Simulation summary

Formula, Space group, Case, Method, Remark, Result
C, Fd-3m, "N on C's site, charge 0, spin 1/2, about C3v symmetry, nucleus: C with 4 C at 1.53 to 1.55 Å, 2.35 Å from the atom with the most spin, mean of 3 alike", DD-PBE0 on HSE06 geometries, -, ¹³C Fermi contact term a 35.4 MHz; axial component b of the carbon-13 hyperfine tensor (A∥ = a + 2b) 2.99 MHz; N↑ − N↓ in the atom's Voronoi cell 0.029 electrons
4H-SiC, -, "As–N complex (As(Si)–N(i)), 4H polytype, charge +1, spin 1/2, on the quasi-cubic site of Si, about C1 symmetry, nucleus: C with 1 N at 1.35 Å, 1 Si at 1.80 Å and 1 As at 1.84 Å, with the most spin", r2SCAN on HSE06 geometries, in a test radical the isotropic part was over 25% off the all-electron value, ¹³C Fermi contact term a 128 MHz; axial component b of the carbon-13 hyperfine tensor (A∥ = a + 2b) 68.9 MHz
beta-Si3N4, P63/m, "C–P complex (C(N)–P(Si)), charge -1, spin 1/2, on the N site with 3 Si at a mean 1.74 Å, about Cs symmetry, nucleus: C with 1 P at 1.71 Å and 2 Si at 1.78 Å, part of the defect, 1.71 Å from the atom with the most spin", DD-PBE0 on HSE06 geometries, this charge is never the stable one, ¹³C Fermi contact term a -5.71 MHz; axial component b of the carbon-13 hyperfine tensor (A∥ = a + 2b) 1.92 MHz; N↑ − N↓ in the atom's Voronoi cell 0.019 electrons